Simulation summary

According to transition-state theory on r2SCAN+rVV10, the reaction CH3* + H* → CH4(g) (recombinative desorption) at two neighbouring rebonded atoms at a step's foot (Ge-CH3 and Ge-H) on stepped silicon (001)-(2×1) surface, rebonded SB edge structure, all other surface sites capped by H (4.73 nm² surface cell) (remark: this method missed its lab check on barriers; a state with two lone dangling bonds may have a lower, spin-polarized form) has a common logarithm of the reaction rate constant over the barrier (s⁻¹) at T = 400 °C of -4.8, a common logarithm of the reaction rate constant over the barrier (s⁻¹) at T = 600 °C of -0.7, a common logarithm of the reaction rate constant over the barrier (s⁻¹) at T = 800 °C of 1.9 and a common logarithm of the reaction rate constant over the barrier (s⁻¹) at T = 1000 °C of 3.7.
According to transition-state theory on r2SCAN+rVV10, the etch step *Ga + *OH + HF(g) + HF(g) → *Ga-F + HF(g) + H2O(g) (HF turning OH into H2O, with a second HF as the proton's relay) on GaAs(110), with one OH on each top Ga and one H on each top As (1.35 nm² surface cell) (remark: not checked against measurements; the products lie above the transition state; the surface is metastable, as it has a lower form) has a log10 of the first-order rate constant in s⁻¹ for reaction of the adsorbed reactant at 25 °C of 10.6, a log10 of the first-order rate constant in s⁻¹ for reaction of the adsorbed reactant at 250 °C of 11.0 and a log10 of the first-order rate constant in s⁻¹ for reaction of the adsorbed reactant at 600 °C of 11.2.
At the transition-state theory on ωB97M-V//r2SCAN+rVV10 level, the reaction HfCl4 → HfCl3* + Cl* (dissociative adsorption) on unpassivated InP(110) surface (1.47 nm² surface cell) (remark: r2SCAN+rVV10 missed its lab check on barriers) shows a log₁₀ of the first-order rate constant for reaction from the adsorbed state, in s⁻¹, at 100 °C of 5.9, a log₁₀ of the first-order rate constant for reaction from the adsorbed state, in s⁻¹, at 200 °C of 7.4, a log₁₀ of the first-order rate constant for reaction from the adsorbed state, in s⁻¹, at 300 °C of 8.3 and a log₁₀ of the first-order rate constant for reaction from the adsorbed state, in s⁻¹, at 400 °C of 9.0.
According to transition-state theory on HSE06-D3(BJ)//r2SCAN+rVV10 with a ωB97M-V cluster correction, the reaction Si2H5* + H* → SiH2* + SiH4(g) (elimination from an adsorbed fragment; the group's SiH3 leaves with the other site's H) at two neighbouring atoms of a step's edge (Si-Si2H5 and Si-H) on otherwise hydrogen-covered silicon (001)-(2×1) surface with SB steps in the nonrebonded configuration (4.73 nm² surface cell) (remark: not checked against measurements) has a common logarithm of the reaction rate constant over the barrier (s⁻¹) at T = 400 °C of -7.7, a common logarithm of the reaction rate constant over the barrier (s⁻¹) at T = 600 °C of -2.9, a common logarithm of the reaction rate constant over the barrier (s⁻¹) at T = 800 °C of 0.1 and a common logarithm of the reaction rate constant over the barrier (s⁻¹) at T = 1000 °C of 2.2.
At the transition-state theory on RPBE//r2SCAN+rVV10 level, the reaction O-H* + O-MoF5* → (O)2MoF4* + HF (later ligand exchange; following O-H* + MoF6 → O-MoF5* + HF; the grafted Mo is bonded to one O of the surface) on hydroxylated α-Al2O3(0001), with 15.3 bridging OH per nm² (1.37 nm² cell) (remark: r2SCAN+rVV10 missed its lab check on barriers; a higher saddle may lie on the way; a lower path may exist) shows a common logarithm of the reaction rate constant over the barrier (s⁻¹) at T = 100 °C of -11.1, a common logarithm of the reaction rate constant over the barrier (s⁻¹) at T = 200 °C of -6.3, a common logarithm of the reaction rate constant over the barrier (s⁻¹) at T = 300 °C of -3.2 and a common logarithm of the reaction rate constant over the barrier (s⁻¹) at T = 400 °C of -1.0.
At the transition-state theory on r2SCAN+rVV10 level, the etch step *NH2 + *NH → *N + NH3(g) (NH3 forming from NH2 and a neighbouring NH; once the site has reacted with 3 HF) on clean AlN(10-10) slab (0.93 nm² surface cell) (remark: not checked against measurements; the initial surface may have a lower form; the products lie above the transition state) shows a log10(k [s⁻¹]) of the activated step at 25 °C of -37.0, a log10(k [s⁻¹]) of the activated step at 250 °C of -15.3 and a log10(k [s⁻¹]) of the activated step at 600 °C of -3.7.
At the transition-state theory on ωB97M-V//r2SCAN+rVV10 with a CCSD(T) cluster correction level, the reaction N-Ti(NMe2)3* + NH3 → N-Ti(NH2)(NMe2)2* + HNMe2 (co-reactant's ligand exchange; following N-H* + Ti(NMe2)4 → N-Ti(NMe2)3* + HNMe2; the grafted Ti is bonded to one NH of the surface) on β-Si3N4(0001) with 6.0 NH2 and 6.0 NH per nm² (1.50 nm² cell) (remark: r2SCAN+rVV10 missed its lab check on barriers) shows a log₁₀ of the first-order rate constant for reaction from the adsorbed state, in s⁻¹, at 300 °C of 5.9 and a log₁₀ of the first-order rate constant for reaction from the adsorbed state, in s⁻¹, at 400 °C of 7.0.
At the transition-state theory on HSE06-D3(BJ)//r2SCAN+rVV10 level, the etch step (*O)3SiF + H2O(g) + H2O(g) → (*O)2SiF(OH) + *OH + H2O(g) (H2O breaking the Si-O back bond, with a second H2O as the proton's relay) on a-SiO<sub>2</sub> (4.1 OH/nm²) (at the Si atom initially bonded to one F (1.58 Å) and three O (1.60, 1.61, 1.63 Å), 1.61 Å bond cleaved, 1.45 nm² surface cell) (remark: r2SCAN+rVV10 missed its lab check on barriers; a higher saddle may lie on the way; one patch of a glass that a learned potential made; one site of one small amorphous model; other bonds change too; the reference surface relaxed to a lower form; the surface is metastable, as it has a lower form) shows a base-10 logarithm of the first-order rate constant in s⁻¹ for reaction of the adsorbed reactant at 25 °C of -4.3, a base-10 logarithm of the first-order rate constant in s⁻¹ for reaction of the adsorbed reactant at 250 °C of 1.6 and a base-10 logarithm of the first-order rate constant in s⁻¹ for reaction of the adsorbed reactant at 600 °C of 4.5.
At the transition-state theory on RPBE//r2SCAN+rVV10 level, the reaction Br* + H* → HBr(g) (recombinative desorption) at two bonded surface atoms (Ge-Br and Sn-H) on otherwise H-covered Ge(110) (1.36 nm² cell) (remark: r2SCAN+rVV10 missed its lab check on barriers; the products lie above the transition state) shows a common logarithm of the reaction rate constant over the barrier (s⁻¹) at T = 300 °C of 1.1, a common logarithm of the reaction rate constant over the barrier (s⁻¹) at T = 400 °C of 2.9 and a common logarithm of the reaction rate constant over the barrier (s⁻¹) at T = 500 °C of 4.2.
According to transition-state theory on rev-vdW-DF2//r2SCAN+rVV10, the etch step *CoCl2 + *Cl → CoCl3(g) (the Co is an adatom, and takes Cl from the terrace) on Co(0001) + 1.2 Cl nm⁻² (terrace) (0.84 nm² surface cell) (remark: not checked against measurements; a higher saddle may lie on the way; the products lie above the transition state; the saddle may be that of another motion) has a log10(k [s⁻¹]) of the activated step at 25 °C of 5.2, a log10(k [s⁻¹]) of the activated step at 250 °C of 8.5 and a log10(k [s⁻¹]) of the activated step at 600 °C of 10.3.
According to transition-state theory on RPBE//r2SCAN+rVV10, the reaction C (adatom) + Si (top layer) → C (top layer) + Si (adatom) (an adatom's exchange into the top layer) on clean Si(001)-(2×1) under +3.0% biaxial strain (2.51 nm² surface cell) (remark: not checked against measurements; a bare dimer is flat rather than buckled in some state; on this stretched face a flat dimer may be lower) has a common logarithm of the reaction rate constant over the barrier (s⁻¹) at T = 400 °C of 6.5, a common logarithm of the reaction rate constant over the barrier (s⁻¹) at T = 600 °C of 8.0, a common logarithm of the reaction rate constant over the barrier (s⁻¹) at T = 800 °C of 9.0 and a common logarithm of the reaction rate constant over the barrier (s⁻¹) at T = 1000 °C of 9.6.
At the transition-state theory on rev-vdW-DF2//r2SCAN+rVV10 level, the reaction SiH4(g) → SiH3* + H* (dissociative adsorption; SiH3 goes to the Ge atom and H to the Si atom) at the two atoms of one dimer (bare Si and bare Ge) on clean Si<sub>0.75</sub>Ge<sub>0.25</sub>(001)-(2×1), coherently strained to the Si lattice constant (−1.0%) (2.36 nm² surface cell) (remark: r2SCAN+rVV10 missed its lab check on barriers; one random arrangement of the alloy) shows a log₁₀ of the first-order rate constant for reaction from the adsorbed state, in s⁻¹, at 800 °C of 10.2 and a log₁₀ of the first-order rate constant for reaction from the adsorbed state, in s⁻¹, at 1000 °C of 10.6.
At the transition-state theory on HSE06-D3(BJ)//r2SCAN+rVV10 level, the reaction H* + H* → H2(g) (recombinative desorption) at two bonded surface atoms (Ga-H and N-H) on −3.0% in-plane-strained GaN(10-10) with no spectator adsorbates (1.24 nm² surface cell) (remark: r2SCAN+rVV10 missed its lab check on barriers) shows a common logarithm of the reaction rate constant over the barrier (s⁻¹) at T = 700 °C of 0.4, a common logarithm of the reaction rate constant over the barrier (s⁻¹) at T = 900 °C of 2.7 and a common logarithm of the reaction rate constant over the barrier (s⁻¹) at T = 1100 °C of 4.3.
According to transition-state theory on ωB97M-V//r2SCAN+rVV10, the reaction O-H* + AlMe2Cl → O-AlMeCl* + CH4 (first ligand exchange) on hydroxylated monoclinic ZrO<sub>2</sub>(001) with 7.5 bridging OH/nm² (1.07 nm² surface cell) (remark: r2SCAN+rVV10 missed its lab check on barriers) has a log₁₀ of the first-order rate constant for reaction from the adsorbed state, in s⁻¹, at 100 °C of 1.6, a log₁₀ of the first-order rate constant for reaction from the adsorbed state, in s⁻¹, at 200 °C of 4.0, a log₁₀ of the first-order rate constant for reaction from the adsorbed state, in s⁻¹, at 300 °C of 5.5 and a log₁₀ of the first-order rate constant for reaction from the adsorbed state, in s⁻¹, at 400 °C of 6.6.
According to transition-state theory on r2SCAN+rVV10, the reaction P (second layer) + Si (top layer) → P (top layer) + Si (second layer) (direct exchange between the top two layers; the two bonded atoms swap places directly, with no adatom or vacancy to help) on clean Si(001)-2×1, strained by +1.5% in its plane (2.44 nm² cell) (remark: not checked against measurements; a bare dimer is flat rather than buckled in some state; a higher saddle may lie on the way; its electronic state is in doubt; on this stretched face a flat dimer may be lower) has a common logarithm of the reaction rate constant over the barrier (s⁻¹) at T = 400 °C of 2.3, a common logarithm of the reaction rate constant over the barrier (s⁻¹) at T = 600 °C of 4.9, a common logarithm of the reaction rate constant over the barrier (s⁻¹) at T = 800 °C of 6.4 and a common logarithm of the reaction rate constant over the barrier (s⁻¹) at T = 1000 °C of 7.5.
At the transition-state theory on r2SCAN+rVV10 level, the ligand transfer F* + AlCl(CH3)2 → Cl* + AlF(CH3)2, which hands Cl to a top Zn atom (originally bonded to 5 F) on ZnF2(110) (1.65 nm² cell) (remark: this method missed its lab check on barriers; a higher saddle may lie on the way; a lower path may exist; the products lie above the transition state) shows a log10 of the first-order rate constant in s⁻¹ for reaction of the adsorbed reactant at 150 °C of 7.8, a log10 of the first-order rate constant in s⁻¹ for reaction of the adsorbed reactant at 250 °C of 8.6 and a log10 of the first-order rate constant in s⁻¹ for reaction of the adsorbed reactant at 350 °C of 9.2.
According to transition-state theory on rev-vdW-DF2//r2SCAN+rVV10, the reaction Cl* + H* → HCl(g) (recombinative desorption) at neighbouring atoms of two dimers in one row (Si-Cl and Si-H) on otherwise H-covered Si(001)-2×1, with one Sb atom in the nearest like top site that isn't bonded to the site (no H on Sb, 2.36 nm² cell) (remark: r2SCAN+rVV10 missed its lab check on barriers; the products lie above the transition state) has a common logarithm of the reaction rate constant over the barrier (s⁻¹) at T = 400 °C of -6.4, a common logarithm of the reaction rate constant over the barrier (s⁻¹) at T = 600 °C of -1.7, a common logarithm of the reaction rate constant over the barrier (s⁻¹) at T = 800 °C of 1.3 and a common logarithm of the reaction rate constant over the barrier (s⁻¹) at T = 1000 °C of 3.3.
At the transition-state theory on rev-vdW-DF2//r2SCAN+rVV10 level, the etch step (*Ge)2GeCl2 → the surface without it + GeCl2(g) (GeCl2 leaving; once the site has reacted with 1 HCl) on Ge(111) whose top-layer Ge atoms each carry one Cl (1.25 nm² surface cell) (remark: r2SCAN+rVV10 missed its lab check on barriers; includes the strain of a crowded layer; the products lie above the transition state) shows a log10(k [s⁻¹]) of the activated step at 25 °C of 8.2 and a log10(k [s⁻¹]) of the activated step at 250 °C of 10.9.
According to transition-state theory on r2SCAN+rVV10, the reaction WCl4* → WCl3* + Cl* (further dissociation; following WCl5 → WCl4* + Cl*; the grafted W is bonded to four Mo of the surface) on bare Mo(110) (1.12 nm² cell) (remark: not checked against measurements) has a common logarithm of the reaction rate constant over the barrier (s⁻¹) at T = 100 °C of 10.0, a common logarithm of the reaction rate constant over the barrier (s⁻¹) at T = 200 °C of 10.5, a common logarithm of the reaction rate constant over the barrier (s⁻¹) at T = 300 °C of 10.8 and a common logarithm of the reaction rate constant over the barrier (s⁻¹) at T = 400 °C of 11.0.
At the transition-state theory on rev-vdW-DF2//r2SCAN+rVV10 level, the reaction Bi (adatom) + As (top layer) → Bi (top layer) + As (adatom) (an adatom's exchange into the top layer) on clean (110) surface of AlAs (1.36 nm² surface cell) (remark: not checked against measurements; a lower path may exist) shows a common logarithm of the reaction rate constant over the barrier (s⁻¹) at T = 400 °C of 0.7, a common logarithm of the reaction rate constant over the barrier (s⁻¹) at T = 550 °C of 2.8 and a common logarithm of the reaction rate constant over the barrier (s⁻¹) at T = 700 °C of 4.3.
According to transition-state theory on r2SCAN+rVV10, the ligand transfer F* + BCl3 → Cl* + BFCl2, which hands Cl to a top Al atom (originally bonded to 5 F) on α-AlF3(01-12) at its fivefold site (1.92 nm² cell) (remark: this method missed its lab check on barriers; a lower path may exist; the products lie above the transition state; the saddle may be that of another motion) has a log10 of the first-order rate constant in s⁻¹ for reaction of the adsorbed reactant at 150 °C of 7.3, a log10 of the first-order rate constant in s⁻¹ for reaction of the adsorbed reactant at 250 °C of 8.4 and a log10 of the first-order rate constant in s⁻¹ for reaction of the adsorbed reactant at 350 °C of 9.1.